Calculated properties

## rhombohedral lanthanum iron oxide, (0001) biaxial strain, ε_∥ = +2.4%, ε_⊥ = 0
HSE results
maximum site-projected spin moment: 4.212 Bohr magnetons
lab value: unstrained LaFeO3 (Pnma): ordered moment 4.6 μB (for Fe)

## cubic manganese hexafluorozirconate (Fm-3m, #225), biaxial ε_∥ = -1%, (001) plane
HSE results
maximum site-projected spin moment: 4.460 Bohr magnetons
energy difference ΔE with respect to the unstrained lattice: 2.112 meV atom⁻¹
⟨σ_∥⟩ (tension positive): -1.991 GPa

## orthorhombic CrSe₂ (chromium diselenide) (Cmcm, #63)
DFT-LDA results
maximum site-projected spin moment: 0.000 Bohr magnetons

## monoclinic ZnMnSr₂O₂Se₂ (Cm, #8)
r2SCAN+rVV10 results
maximum site-projected spin moment: 3.900 Bohr magnetons

## rhombohedral GdNaSe₂ (R-3m, #166)
HSE06+SOC results
maximum site-projected spin moment: 6.827 Bohr magnetons
largest magnitude of the atomic orbital moment μ_L: 0.010 Bohr magnetons

## orthorhombic WErO₄ (Cmmm, #65)
GGA-PBEsol results
maximum site-projected spin moment: 2.650 Bohr magnetons

## monoclinic Ni₂As₂O₇ (nickel diarsenate) (C2/m, #12), at 15 GPa
r²SCAN results
maximum site-projected spin moment: 1.697 Bohr magnetons

## rhombohedral BiOsBa₂O₆ (R-3, #148), +0.75% [1-100] uniaxial strain
r2SCAN+D3(BJ) results
remark: not the ground state
maximum site-projected spin moment: 1.624 Bohr magnetons
energy difference ΔE with respect to the unstrained lattice: 0.087 meV atom⁻¹
uniaxial tensile stress (negative in compression): 0.683 GPa

## Rb2CrF4 (I4/mmm)
GGA-PBEsol results
remark: doubtful: two programs disagree under PBEsol
maximum site-projected spin moment: 3.306 Bohr magnetons

## monoclinic ZnMn₃S₂Te₂ (Pm, #6)
BLYP+U results
maximum site-projected spin moment: 4.556 Bohr magnetons

## trigonal Mn₂TiS₆ (P-3m1, #164)
HSE results
maximum site-projected spin moment: 3.418 Bohr magnetons

## rhombohedral SnNiF₆ (R-3, #148)
HSE results
maximum site-projected spin moment: 1.818 Bohr magnetons

## orthorhombic TiMnCu₂S₂Se₂ (Fmm2, #42)
MS0 results
remark: not the ground state
maximum site-projected spin moment: 4.385 Bohr magnetons

## trigonal CoCa₂O₃ (P-3m1, #164), fixed Ca₂MnO₃ cell
r2SCAN+rVV10 results
maximum site-projected spin moment: 2.664 Bohr magnetons

## cubic TlRuSr₂O₆ (Fm-3m, #225)
WC results
remark: not the ground state
maximum site-projected spin moment: 1.491 Bohr magnetons

## tetragonal Ga₂CoSe₄ (I-42m, #121), biaxial ε_∥ = -0.75%, (001) plane
DFT-LDA results
maximum site-projected spin moment: 2.026 Bohr magnetons

## monoclinic Cu₂Br₃Cl (Pm, #6), fixed Ag₂Br₃Cl cell
r2SCAN+D3(BJ) results
maximum site-projected spin moment: 0.510 Bohr magnetons

## tetragonal CuIn₂O₄ (P4/ncc, #130)
r²SCAN results
remark: not the ground state
maximum site-projected spin moment: 0.618 Bohr magnetons

## orthorhombic FeLiCl₄ (Cmmm, #65)
HSE results
remark: doubtful: the result may have an error that comes from the set-up or the analysis
maximum site-projected spin moment: 4.175 Bohr magnetons

## rhombohedral FeLiF₆ (R-3, #148), fixed LiOsF₆ cell
HSE results
remark: doubtful: two programs disagree under PBEsol
maximum site-projected spin moment: 2.595 Bohr magnetons

## BaMo2O4 (Imma)
rSCAN results
maximum site-projected spin moment: 2.351 Bohr magnetons

## A15 vanadium-gallium, fixed V₃Al cell
WC results
remark: doubtful
maximum site-projected spin moment: 0.000 Bohr magnetons

## rutile chromium(IV) oxide
HSE results
remark: not the ground state
maximum site-projected spin moment: 1.737 Bohr magnetons

## orthorhombic RuNO₂F₆ (Cmmm, #65), at 4.5 GPa
rVV10 results
remark: doubtful: it relaxed to a cell whose proportions differ from the given one's by over 8%
maximum site-projected spin moment: 1.745 Bohr magnetons